compound	space group	functional	result
trigonal CdMn2O3	P-3m1, no. 164	r2SCAN+U	mass density 6.42 g/cm3; energy relative to competing phases 14 meV/atom
monoclinic SrMnTc2O6	Pc, no. 7	r2SCAN+U	mass density 6.15 g/cm3
monoclinic Na2Ni3O6	C2/m, no. 12	r2SCAN+rVV10	mean atomic volume 10.2 A^3/atom
RbScTe2	R-3m	r²SCAN	E_f -1.47 eV per atom
tetragonal CsTi2Se2	I4/mmm, no. 139	r²SCAN	mass density 5.00 g/cm3; energy relative to competing phases 96 meV/atom; E_coh per atom 4.15 eV per atom; Fermi-level density of states 0.35 per eV per atom
Ba2SrI6	P-3	vdW-DF-cx	mass density 5.14 g/cm3; energy relative to competing phases 10 meV/atom
monoclinic Na5Ni2O7	C2/m, no. 12	r2SCAN+U	E_f -1.11 eV per atom
cubic MgSiF6 (magnesium silicofluoride)	Fm-3m, no. 225	HSE06	calculated direct band gap 10.04 eV